Calculated properties

Compound & Symmetry & Method & Reflectance (λ = 450 nm) [%] & Reflectance (λ = 550 nm) [%] & Reflectance (λ = 633 nm) [%] & Reflectance (λ = 650 nm) [%] \\
\hline
PdPt$_{3}$Cu$_{2}$ & Fddd & r2SCAN & 63 & 67 & 71 & 72 \\
Ca$_{2}$Zn$_{15}$Ga$_{2}$ & R-3m & r2SCAN & 73 & 71 & 68 & 68 \\
Y$_{2}$Sc$_{3}$Si$_{4}$ & P2$_{1}$/c & r2SCAN & 43 & 47 & 49 & 49 \\
YFe2Al2B & P4/mmm & r2SCAN & 40 & 43 & 44 & 45 \\